formula; system; functional; remark; Eckart tunneling correction factor for the highest transition state at 100 °C; Eckart tunneling correction factor for the highest transition state at 200 °C; Eckart tunneling correction factor for the highest transition state at 300 °C; Eckart tunneling correction factor for the highest transition state at 400 °C
the gas-phase addition WO2Cl2 + SiH4 → WO(SiH3)(OH)Cl2; -; ωB97M-V//ωB97X-D3(BJ); -; 5.5; 2.5; 1.8; 1.5
the gas-phase reaction HfI4 + Si(NH2)3 → HfI3 + SiI(NH2)3; "second reactant: a molecular model of a K centre, which is a threefold Si with an unpaired electron; surface modeled: silicon nitride"; ωB97M-V//ωB97X-D3(BJ); another of the model's groups binds in the highest saddle, which may lie too low; 1; 1; 1; 1
gas-phase silylation reaction MoO2Br2 + SiH2Cl2 → MoO2(SiHCl2)Br + HBr; -; ωB97M-V//ωB97X-D3(BJ); -; 1.1; 1.1; 1.1; 1
gas-phase abstraction Ir(MeCp)(cod) + OH → Ir(cyclo[CH2CH2CHCHCH2CHCHCH])(MeCp) + H2O; cod: 1,5-cyclooctadiene; ωB97M-V//ωB97X-D3(BJ); -; 1; 1; 1; 1
gas-phase reaction WCl5 + SiH3NHSiH3 → W(N(SiH3)2)Cl4 + HCl; "second reactant: a molecular model of an imide bridge; surface modeled: silicon nitride"; ωB97M-V//ωB97X-D3(BJ) (ωB97X-V for some structures); -; 1.6; 1.3; 1.2; 1.2
gas-phase reaction Mo(CO)5 + SiH3NHSiH3 → MoH(N(SiH3)2)(CO)5; "second reactant: a molecular model of an imide bridge; surface modeled: silicon nitride"; ωB97M-V//ωB97X-D3(BJ); -; 2.1; 1.6; 1.4; 1.2
gas-phase oxidative addition Ru(tmm)(CO)2 + CH3CH2I → Ru(C2H5)(tmm)I(CO)2; tmm: trimethylenemethane; ωB97M-V//ωB97X-D3(BJ); -; 1.1; 1.1; 1; 1
gas-phase insertion reaction of SiH2 with SiH4 giving Si2H6; -; ωB97M-V//ωB97X-D3(BJ); -; 1; 1; 1; 1